Calculated properties

Task: estimate the r2SCAN+rVV10 result for an I atom (bonded to Hf, and to 3 Co of the surface) of intact adsorbed HfI4 on bare Co(0001) (coverage 1.19 per nm²).
Answer: length of the I–Hf bond 3.05 angstrom, shortest I–Co bond length to the surface 2.67 angstrom, max. I-Co bond length (adsorbate-substrate) 2.89 angstrom and height relative to the topmost heavy atom of the surface before adsorption 2.4 angstrom